Computed values

Calculations on an O vacancy holding one H in amorphous In-Ga-Sn-Zn oxide (In:Ga:Sn:Zn = 2:1:1:2) (mean over sites) with DD-PBE0 (remark: a learned potential made the glass; not checked against measurements) yield a H incorporation energy per atom in the vacancy, referenced to H2 gas, charge 0 when empty and +1 when filled, Fermi level at the CBM (negative is favorable) of -0.13 eV and a H incorporation energy per atom in the vacancy, referenced to H2 gas, charge +2 when empty and +1 when filled, Fermi level at the CBM (negative is favorable) of -0.48 eV.
With HSE06 (relaxed in HSE06), we obtain for an O vacancy occupied by two H in amorphous Ga-Zn oxide with Ga:Zn = 1:5 (site-averaged) (remark: a learned potential made the glass; not checked against measurements) a H incorporation energy per atom in the vacancy, referenced to H2 gas, charge 0 when empty and 0 when filled, Fermi level at the CBM (negative is favorable) of -0.10 eV and a H incorporation energy per atom in the vacancy, referenced to H2 gas, charge +2 when empty and 0 when filled, Fermi level at the CBM (negative is favorable) of -0.55 eV.
Calculations on a substitutional H on an O site in amorphous indium magnesium oxide (In/Mg = 5/1) (site-averaged) with HISS (remark: a learned potential made the glass; not checked against measurements) yield a H incorporation energy per atom in the vacancy, referenced to H2 gas, charge 0 when empty and +1 when filled, Fermi level at the CBM (negative is favorable) of -0.53 eV and a H incorporation energy per atom in the vacancy, referenced to H2 gas, charge +2 when empty and +1 when filled, Fermi level at the CBM (negative is favorable) of -0.38 eV.